Computed values

* gas-phase oxidative addition Rh(EtCp)(CO) + CH3CH2I → Rh(C2H5)(EtCp)I(CO): ωB97X-D3(BJ) C···I distance for the cleaved bond in the product 3.28 angstrom, residual C···I Mayer bond order in the product after cleavage of that bond 0.00, interatomic distance R(Rh-C) of the newly created bond in the product 2.09 angstrom, Mayer bond index for the Rh-C bond formed in the product 0.91, interatomic distance R(Rh-I) of the newly created bond in the product 2.61 angstrom, Mayer bond index for the Rh-I bond formed in the product 0.92
* gas-phase oxidative-addition TS for IrH(CO)₃ + CH₃CH₂I → IrH(C₂H₅)I(CO)₃, singlet pathway: ωB97X-D3(BJ) r_C–I (breaking bond) 2.59 angstrom, C–I Mayer BO (bond being broken) 0.63, length of the forming Ir–C bond 2.77 angstrom, Mayer's bond order for the nascent iridium-carbon bond 0.25, length of the forming Ir–I bond 2.75 angstrom, Mayer's bond order for the nascent iridium-iodine bond 0.43